First-principles data

According to r²SCAN on HSE06 geometries, Hf on Zr's site next to Mg on Zr's site in monoclinic ZrO2 (P21/c) (charge -1, spin 1/2, about C1 symmetry, nucleus: Zr with 7 O at 2.03 to 2.25 Å, 2.2 Å from the atom with the most spin) (remark: this charge is never the stable one; the isotropic part lacks core polarization; in a test radical the isotropic part was over 25% off the all-electron value) has a ⁹¹Zr anisotropic hyperfine coupling constant b (A∥ = a + 2b) of 0.63 MHz.